Computed values

rVV10 gives a tantalum atom occupying a tungsten lattice site in ordered W0.5Mo0.5SSe (Pmn2_1, #31) (1 in every 4 substituted) a substitution energy of -0.73 eV.
DFT-HSE06 gives a vanadium atom occupying a silicon lattice site in Co3Si (P6_3/mmc, #194) (1 in every 6 substituted) a substitution energy of 1.04 eV.